Simulation summary

PBEsol+DMFT predicts that BaMo2O4 [Imma] has a largest paramagnetic-state d-shell local moment at long times of 2.537 μB and a largest instantaneous d-electron local moment of 2.769 μB. PBEsol+DMFT gives Ti2CoAl3 [P63/mmc] a largest paramagnetic-state d-shell local moment at long times of 0.408 μB, a largest instantaneous d-electron local moment of 1.671 μB and a quasiparticle mass renormalisation of 1.373. PBEsol+DMFT gives FeCo8 [I4/mmm] a largest paramagnetic-state d-shell local moment at long times of 1.685 μB, a largest instantaneous d-electron local moment of 2.337 μB and a quasiparticle mass renormalisation of 2.288. PBEsol+DMFT predicts that Zr2V2S7Se [Cm] has a largest paramagnetic-state d-shell local moment at long times of 0.969 μB, a largest instantaneous d-electron local moment of 1.930 μB and a quasiparticle mass renormalisation of 1.909. PBEsol+DMFT gives intermetallic Ti2NbAl5 [I4/mmm] a largest paramagnetic-state d-shell local moment at long times of 0.251 μB, a largest instantaneous d-electron local moment of 1.708 μB and a quasiparticle mass renormalisation of 1.179. PBEsol+DMFT predicts that Ti3S3Se2Te [P3m1] has a largest paramagnetic-state d-shell local moment at long times of 0.162 μB, a largest instantaneous d-electron local moment of 1.539 μB and a quasiparticle mass renormalisation of 1.145. PBEsol+DMFT gives FeTeMoO6 [P21212] (remark: not the ground state) a largest paramagnetic-state d-shell local moment at long times of 3.848 μB and a largest instantaneous d-electron local moment of 3.870 μB. PBEsol+DMFT gives manganese carbide (Mn2C) [P63/mmc] a largest paramagnetic-state d-shell local moment at long times of 0.187 μB, a largest instantaneous d-electron local moment of 1.936 μB and a quasiparticle mass renormalisation of 1.355.